Pd12Ag3Ge in P4/mmm, neutral Ge-on-Pd antisite (site 1 of 5), 32-atom cell, from the pure elements by r2SCAN+SOC (remark: doubtful: it includes the strain energy of another functional's geometry) → E_form -1.10 eV
La2Ag3CuAl4 in P-4m2, #115, neutral Cu-on-Ag antisite defect (4-fold site), 40-atom simulation cell, with respect to the elemental phases by vdW-DF (remark: doubtful: it includes the strain energy of another functional's geometry) → E_form -0.34 eV
MnNi14As in P4/mmm, #123, neutral Mn-on-Ni antisite defect (site 2 of 5), 32-atom simulation cell, with respect to the elemental phases by r2SCAN → E_form -0.81 eV
FeIr7 in Fm-3m, #225, neutral interstitial H atom, 32-atom simulation cell, Ir-rich chemical potentials by r2SCAN → E_form 0.87 eV
Y3CuAl3 in P-1, #2, neutral vacant Al site (next to 2 Al), 28-atom simulation cell, with respect to the elemental phases by r2SCAN → E_form 2.05 eV
YCo2Zn10 in C2/m, #12, neutral vacant Zn site (14-fold site), 26-atom simulation cell, with respect to the elemental phases by r2SCAN+rVV10 → E_form 1.39 eV
In4Ga2P3As3 in P-4m2, #115, neutral In-on-As antisite defect (next to 4 Ga), 24-atom simulation cell, with respect to the elemental phases by HSE06 (remark: doubtful: it includes the strain energy of another functional's geometry) → E_form 2.90 eV
Ca2Cu4GeAs3 in P-4m2, #115, neutral vacant As site (5-fold site), 30-atom simulation cell, with respect to the elemental phases by HSE06 (remark: doubtful: it includes the strain energy of another functional's geometry) → E_form 2.63 eV
Hf2Ti3Al2C3 in R-3m, #166, neutral vacant C site (next to 6 Ti), 40-atom simulation cell, with respect to the elemental phases by r2SCAN+SOC (remark: doubtful: it includes the strain energy of another functional's geometry) → E_form 3.40 eV
PbSe in P-3m1, #164, neutral vacant Pb site, 36-atom simulation cell, Pb-rich chemical potentials by r2SCAN (remark: doubtful) → E_form 1.54 eV
Pt2NiZn in P4/mmm, #123, neutral vacant Zn site, 32-atom simulation cell, with respect to the elemental phases by PET-OMat-S (machine-learned potential) → E_form 2.06 eV
Ca3InN3 in P63/m, #176, neutral vacant In site, 28-atom simulation cell, with respect to the elemental phases by r2SCAN → E_form 3.51 eV
Ir7In in Fm-3m, #225, neutral vacant Ir site (next to 2 In and 10 Ir), 32-atom simulation cell, Ir-rich chemical potentials by vdW-DF-cx (remark: doubtful: it includes the strain energy of another functional's geometry) → E_form 2.06 eV
Ta4Rh3 in P6/mmm, neutral Rh vacancy, 28-atom cell, Rh-rich by MACE-MPA-0 (machine-learned potential) → E_form 2.71 eV
ordered Cd0.75Zn0.25Te in Pmc21, #26, neutral vacant Te site (site 1 of 4), 32-atom simulation cell, with respect to the elemental phases by HSE06 (remark: doubtful: it includes the strain energy of another functional's geometry) → E_form 2.92 eV
Ir2Cu3Al3 in P3m1, #156, neutral vacant Ir site (next to 6 Al and 5 Cu), 32-atom simulation cell, with respect to the elemental phases by PBEsol → E_form 1.68 eV
ordered AlAs0.5Sb0.5 in Cm, #8, neutral vacant Al site (next to 2 Al, 4 As and 2 Sb), 32-atom simulation cell, with respect to the elemental phases by OFR2 (remark: doubtful: it includes the strain energy of another functional's geometry) → E_form 0.85 eV
Hf2TiCrN4 in I-4m2, neutral Cr vacancy, 32-atom cell, from the pure elements by MACE-MPA-0 (machine-learned potential) → E_form -0.49 eV
Sn3GeS4Se4, neutral vacant Se site (site 1 of 4) in a sheet, 36-atom simulation cell, with respect to the elemental phases by r2SCAN+SOC (remark: doubtful: it includes the strain energy of another functional's geometry) → E_form 1.18 eV
Li2MgI4 in Cmmm, #65, neutral I-on-Mg antisite defect, 42-atom simulation cell, with respect to the elemental phases by PET-OMat-S (machine-learned potential) → E_form 4.82 eV
Ir3RhIn4 in I4/mmm, #139, neutral vacant Ir site (14-fold site), 32-atom simulation cell, with respect to the elemental phases by MS-PBEl (remark: doubtful: it includes the strain energy of another functional's geometry) → E_form -0.44 eV
Zr3Pd4Sb4 in I-42m, #121, neutral vacant Zr site (site 1 of 2), 33-atom simulation cell, with respect to the elemental phases by r2SCAN+D3(BJ) (remark: doubtful: it includes the strain energy of another functional's geometry) → E_form 4.49 eV
BaO2 in Cmce, neutral O vacancy (site 2 of 2), 24-atom cell, O-rich by SevenNet-0 (machine-learned potential) → E_form 0.97 eV
Al2B4N5As in R3, #146, neutral vacant N site (site 2 of 3), 48-atom simulation cell, with respect to the elemental phases by PET-OMat-S (machine-learned potential) → E_form 4.50 eV